With r²SCAN+rVV10, we obtain for (1,3-cyclohexadiene)(p-cymene)ruthenium adsorbed on bare C54-phase TiSi2(001) (supercell area of 1.57 nm²) (remark: the adsorbed molecule has a nearly broken bond; the slab has a lower form) a nearest-neighbour distance from the molecule's Ru to surface Si of 2.38 Å, a nearest-neighbour distance from the molecule's C to surface Ti of 2.36 Å, a nearest-neighbour distance from the molecule's H to surface Ti of 1.98 Å, a maximum relative elongation of the molecule's Ru–C bonds on adsorption of 79 % and a net Bader charge of the adsorbed molecule of -0.95 e.
Calculations on the etch step (*Si)2(*SiF)GeF + F2(g) → (*Si)(*SiF)GeF2 + *SiF (F2 breaking the Ge-Si back bond; Ge in place of the reacting Si atom) on F-terminated Si(100)-(2×1), one F per dimer atom (cell area 1.18 nm²) with rev-vdW-DF2//r²SCAN+rVV10 (remark: not checked against measurements) yield a reaction energy relative to the separated reactants of -6.04 eV.
With HSE06-D3(BJ)//r²SCAN+rVV10, we obtain for the reaction O-H* + Ru(EtCp)(dmpd) → O-Ru(EtCp)* + Hdmpd (Ru(EtCp)(dmpd) = (2,4-dimethylpentadienyl)(ethylcyclopentadienyl)ruthenium) at a full inhibitor layer of butylphosphonic acid (bound by BuPO3H2 + OH* → PC4H10O3* + H2O; 3.4 per nm²) on amorphous SiO2 with 4.1×10¹⁴ OH/cm² (supercell area of 1.45 nm²) (remark: not checked against measurements; from a constrained structure, not a true saddle; one patch of a glass that a learned potential made; the slab has a lower form) a transition-state energy referenced to the reactants at infinite separation of 3.12 eV, an activation barrier relative to the adsorbed state of 3.98 eV and a transition-state energy difference between the inhibited and uninhibited surfaces (inhibited − uninhibited, each at its best site) of 3.68 eV.
Calculations on dissociative ionization of gas-phase AsOCl by electron impact to give AsO⁺ + Cl + 2e⁻ with PBE0-D3(BJ)//ωB97X-D3(BJ) (remark: not checked against measurements) yield a reaction threshold energy from thermochemistry at 0 K of 11.97 eV.
With rev-vdW-DF2, we obtain for the ring-opening step cyclo[C(CH2CH3)(O)CHCHCHCH]* -> CH3CH2C(O)CHCHCHCH* on the Mo(110) surface (remark: this method missed its lab check) an activation energy from the adsorbed reactant of 0.62 eV.
Calculations on a C atom (bonded to 2 H and 2 C; one of 2 alike) of gaseous bis(ethylcyclopentadienyl)magnesium (Mg(EtCp)2) (in the isolated-molecule limit) with r²SCAN+rVV10 yield an interatomic distance between bonded C and H atoms of 1.09 Å, a lower end of the C–C bond-length range of 1.50 Å and a longest C–C bond length of 1.53 Å.
With HSE06 on r²SCAN geometries, we obtain for an O atom (bonded to 3 Ga; 3.12 Å from the defect) at an O vacancy (charge 0; the missing O was bonded to 3 Ga; nearest metals Ga at 1.5 Å, Ga at 1.6 Å, Ga at 2.2 Å, Ga at 3.5 Å and Ga at 3.9 Å) in amorphous In-Ga mixed oxide with a molar In-to-Ga ratio of 1:5 (remark: such values missed their lab check; a learned potential made the glass) a ¹⁷O C_Q of 4.67 MHz.
Calculations on the reaction SiMe3(NMe2) → SiMe3* + NMe2* (SiMe3(NMe2) = (dimethylamino)trimethylsilane) on hydroxylated ZrO2(-111) in the monoclinic phase, with 4.5 bridging OH/nm² (supercell area of 1.33 nm²) with rev-vdW-DF2//r²SCAN+rVV10 (remark: not checked against measurements) yield a reaction energy with the products still adsorbed and the surface annealed, referenced to the separated reactants of -0.59 eV.
With CCSD(T)//ωB97X-D3(BJ), we obtain for the gas-phase dissociative ionization e⁻ + AlMe(OH)2 → AlMe(OH) + OH⁺ + 2 e⁻ (remark: not checked against measurements) a reaction threshold energy from thermochemistry at 0 K of 18.52 eV.
Calculations on the gas-phase dissociative ionization e⁻ + CH2C≡CH → CHCCH⁺ + H + 2 e⁻ (parent molecule: propargyl radical) with PBE0-D3(BJ)//ωB97X-D3(BJ) (remark: not checked against measurements) yield a reaction threshold energy from thermochemistry at 0 K of 13.08 eV.
Calculations on a shorted capacitor of tetragonal (P4mm) KNbO3 (001) between Rh(001) electrodes (17 cation planes thick, ending in NbO2, fcc Rh strained to fit the film, abrupt single-domain model, planes counted from the interface that the polarization points away from) with r²SCAN+rVV10 (remark: not checked against measurements) yield an out-of-plane polar cation–anion displacement in cation layer 1 of 0.03 Å, an out-of-plane polar cation–anion displacement in cation layer 2 of 0.11 Å, an out-of-plane polar cation–anion displacement in cation layer 3 of 0.12 Å, an out-of-plane polar cation–anion displacement in cation layer 4 of 0.08 Å, an out-of-plane polar cation–anion displacement in cation layer 5 of 0.12 Å and an out-of-plane polar cation–anion displacement in cation layer 6 of 0.07 Å.
With rev-vdW-DF2, we obtain for ligand loss on Ru(10-11) (Ru(acac)3* → Ru(acac)2* + acac*) (acac: acetylacetonate) (remark: this method missed its lab check; close to its periodic image, so may depend on the cell's size) an activation energy from the adsorbed reactant of 0.50 eV.